{"compound": "(110)-oriented orthorhombic CsHO surface", "space_group": "Pnma", "system": "9.2 Å thick film", "method": "HSE", "surface energy per unit area [J m-2]": 0.11}
{"compound": "(112̄0)-oriented rhombohedral Sc₂AsSe surface", "space_group": "R3̄m", "system": "5.7 Å thick film", "method": "MACE-MPA-0 (machine-learned potential)", "surface energy per unit area [J m-2]": 1.04}
{"compound": "(112̄0)-oriented rhombohedral MgY₂GeO₆ surface", "space_group": "R3̄", "system": "8.1 Å thick film", "method": "r²SCAN", "surface energy per unit area [J m-2]": 1.27}
{"compound": "(100)-oriented tetragonal Y₂Au₂Bi surface", "space_group": "P4/mbm", "system": "7.9 Å thick film", "method": "r²SCAN", "surface energy per unit area [J m-2]": 1.06}
{"compound": "AuAg2In", "space_group": "P-3m1", "system": "(11-20) surface, 9.1 Å film", "method": "r2SCAN+rVV10", "surface energy per unit area [J m-2]": 0.88}
{"compound": "(100)-oriented tetragonal CaAgAsO₄ surface", "space_group": "I4̄", "system": "13.9 Å thick film", "method": "rMS-RPBEl", "remark": "doubtful: it includes the strain energy of another functional's geometry", "surface energy per unit area [J m-2]": 0.37}
{"compound": "(112̄0)-oriented hexagonal TmPtP surface", "space_group": "P6̄m2", "system": "4.1 Å thick film", "method": "GGA-PBEsol", "surface energy per unit area [J m-2]": 1.46}
{"compound": "(101̄1)-oriented hexagonal Mg₃ZnAl₃ surface", "space_group": "P6₃/m", "system": "7.7 Å thick film", "method": "HSE", "remark": "doubtful: it includes the strain energy of another functional's geometry", "surface energy per unit area [J m-2]": 0.86}